First-principles data

formula & symmetry & case & theory & result \\
\hline
tetragonal Zn2MnF6 & I4/m & - & r²SCAN+U & total magnetic moment per atom 0.00 μ_B/atom \\
AgGaTeS & Cc & temperature: 900, bands: hse06, carriers: electrons, doping: 19 & strained cells' stresses (r²SCAN) & longitudinal modulus used as AMSET input 80 GPa \\
Sr2CuAlO5 & Ima2 & - & r2SCAN meta-GGA & formation energy -2.48 eV/atom \\
cubic CuCo4InSe8 & F-43m & - & r²SCAN, of the electrons alone, at long wavelengths & linear birefringence 0.000; index of refraction 4.113 \\
CaInSn & P63/mmc & (0001) surface & DFT (PBEsol) & E_surf 0.64 J/m^2 \\
NbVZn4Ga2 & P4/mmm & spin-orbit: if heavy & phonons alone in r²SCAN, at 300 K & phonon-limited electrical resistivity at 300 K 8.71 micro-ohm cm; r2SCAN electron mean free path at 300 K, including any spin-orbit correction 21.1 nm \\
trigonal ScTi2Ru3 & P-3m1 & (12-32) surface & r2SCAN meta-GGA & electron work function 3.70 eV \\
tetragonal Be3Te5 & P42/mmc & - & r²SCAN+rVV10 & formation energy -0.27 eV/atom \\